Simulation summary

[SOGGA11] Sn2GeSe3 (P3m1) (remark: doubtful: differences from other cells or methods may come from unequal k-meshes, smearings or other settings): elastic constant C44 = 63.78 GPa
[r2SCAN] BaSrAuSb (F-43m): elastic constant C44 = 14.40 GPa, Poisson's ratio (Hill average) = 0.279, longitudinal speed of sound in a polycrystal = 3.040 km/s, transverse speed of sound in a polycrystal = 1.682 km/s, elastic Debye temperature = 173.9 K
[PET-OMat-S (machine-learned potential)] NaCdP (P-6m2): elastic constant C44 = 1.93 GPa, Poisson's ratio (Hill average) = 0.357
[MACE-MPA-0 (machine-learned potential)] Ti4RhPd (P4/mmm): elastic constant C44 = 86.85 GPa, Poisson's ratio (Hill average) = 0.331, longitudinal speed of sound in a polycrystal = 6.063 km/s, transverse speed of sound in a polycrystal = 3.045 km/s, elastic Debye temperature = 405.7 K
[PET-OMAD-S (machine-learned potential)] Pb4MgTeSe4 (I4/m): elastic constant C44 = 10.27 GPa, Poisson's ratio (Hill average) = 0.294, longitudinal speed of sound in a polycrystal = 3.094 km/s, transverse speed of sound in a polycrystal = 1.671 km/s, elastic Debye temperature = 183.2 K
[SevenNet-0 (machine-learned potential)] Zr4InC2Se (P-6m2): elastic constant C44 = 48.54 GPa, Poisson's ratio (Hill average) = 0.322, longitudinal speed of sound in a polycrystal = 5.309 km/s, transverse speed of sound in a polycrystal = 2.723 km/s, elastic Debye temperature = 348.7 K
[MACE-MPA-0 (machine-learned potential)] NiGaGe (P4/nmm): elastic constant C44 = 40.53 GPa, Poisson's ratio (Hill average) = 0.320, longitudinal speed of sound in a polycrystal = 4.457 km/s, transverse speed of sound in a polycrystal = 2.295 km/s, elastic Debye temperature = 310.8 K
[PET-OMAD-S (machine-learned potential)] Sc4AlN5 (I4/m): elastic constant C44 = 167.8 GPa, Poisson's ratio (Hill average) = 0.198, longitudinal speed of sound in a polycrystal = 9.851 km/s, transverse speed of sound in a polycrystal = 6.046 km/s, elastic Debye temperature = 903.7 K